Simulation summary

According to HISS, rhombohedral Ag-Al compound AgAl4 (R-3m) (constrained to the CoAl4 lattice) has a density of states within about 0.2 eV of the Fermi level of 0.248 states/eV per atom.